Fe (110) (Im3̄m) covered by Ta₂O₅ (111) (C2/c) by r2SCAN+rVV10 (remark: this method missed its lab check) → out-of-plane static permittivity of the film's bulk crystal 26.0, surface-normal component of the film material's bulk electronic dielectric tensor 5.01
P-4m2 CdZnTe2(001) [zincblende (100)] on I-42d AgInTe2(001), fit 4 by r2SCAN+rVV10 with HSE06 band edges (remark: not checked against measurements) → band offset VBM(CdZnTe₂) − VBM(AgInTe₂) -0.24 eV, band offset CBM(CdZnTe₂) − CBM(AgInTe₂) 0.49 eV
RhF₃ (011̄2) (R3̄c) covered by Fe₂B (001) (I4/mcm) by r2SCAN+rVV10 → closest atomic contact across the interface 1.96 Å, interface dipole -2.56 eV
Lu₂Ti₂O₇ (100) (Fd3̄m) covered by NdSb (100) (Fm3̄m) by r2SCAN+rVV10 → closest atomic contact across the interface 2.23 Å, interface dipole 0.30 eV
Cu₃Au (111) bonded to AlF₃ (011̄2) by r2SCAN+rVV10 with HSE06 band edges → electron barrier height 2.09 eV
MoSi₂ (001) (I4/mmm) covered by Fe (100) (Im3̄m) by r2SCAN+rVV10 → interfacial work of separation 4.17 J/m^2, closest atomic contact across the interface 2.22 Å, work function difference (Fe minus MoSi₂) -0.77 eV
Si (001) with an YIn₃ overlayer by r2SCAN with HSE06 band edges (remark: this method failed its lab check) → electron barrier height 0.22 eV, hole barrier height 0.90 eV
HoNiSb (110) (F4̄3m) covered by Pd₄Se (110) (P4̄2₁c) by r2SCAN+rVV10 (remark: this method failed a lab check: work of separation) → interfacial work of separation 3.10 J/m^2
TiAl(101) on O-ended PdCoO2(0001) (delafossite structure) by r2SCAN+rVV10 (remark: this method failed its lab check) → interfacial work of separation 4.60 J/m^2, Wad (capped at 2γ_metal) 4.09 J/m^2, contact angle θ 0 °
a-Pr₀.₆Ge₀.₄O₁.₇/GaN gate stack by r2SCAN with hybrid band edges (remark: a learned potential made the glass; this method failed a lab check: barrier for electrons; 4f levels left out) → conduction band discontinuity (Pr₀.₆Ge₀.₄O₁.₇ minus GaN) 1.646 eV
β-Ga₂O₃ (010) with a TaB overlayer by r2SCAN → γ_int 1.45 J/m^2
GaSb (100) (F4̄3m)/CuSbS₂ (001) (Pnma) heterojunction by r2SCAN+rVV10 with HSE06 band edges → band offset VBM(GaSb) − VBM(CuSbS₂) 1.08 eV, band offset CBM(GaSb) − CBM(CuSbS₂) 0.05 eV
amorphous Si0.8Ga0.2O1.9 on GaAs by r2SCAN (remark: a learned potential made the glass; this method failed its lab check) → ρ (insulator) 2.540 g/cm^3, optical dielectric constant of the insulator 2.227
Ta₂C (0001) (P3̄m1) covered by HfB₂ (0001) (P6/mmm) by r2SCAN+rVV10 → interfacial work of separation 8.23 J/m^2, closest atomic contact across the interface 2.44 Å, work function difference (HfB₂ minus Ta₂C) 1.22 eV
ZnSe (110) (F4̄3m)/Cu₂CdSnTe₄ (101) (I4̄2m) heterojunction by r2SCAN+rVV10 with HSE06 band edges → band offset VBM(ZnSe) − VBM(Cu₂CdSnTe₄) -0.74 eV, band offset CBM(ZnSe) − CBM(Cu₂CdSnTe₄) 1.09 eV
Fe (110) bonded to rutile-type TiO₂ (100) by r2SCAN+rVV10 (remark: this method failed a lab check: a work of adhesion's change between two substrates) → interfacial work of separation 1.82 J/m^2, Wad (capped at 2γ_metal) 1.82 J/m^2, contact angle θ 111 °